DFT results

According to DFT (r2SCAN), Cd2Zn2Se3Te (R3m) has a CBM effective mass of 0.11 mₑ.
At the optB88-vdW level, a titanium-for-molybdenum substitution (site 1 of 2) in α-nickel molybdate (substituted fraction x = 1/4) (remark: doubtful: it includes the strain energy of another functional's geometry) shows a ΔE_sub of -0.96 eV.
At the DFT (r2SCAN) level, FeCo₄ (#164) shows a wavenumber of the lowest-lying optical phonon at the Brillouin zone centre (negative if imaginary) of -51.25 1/cm.
According to optB88-vdW, a neutral Tl interstitial in HgTl2F2 (I4/mmm) (25-atom cell) has a calculated largest spacing between adjacent energy levels near the Fermi level of 0.931 eV and a calculated energy separation between the highest filled and lowest empty states of 0.000 eV.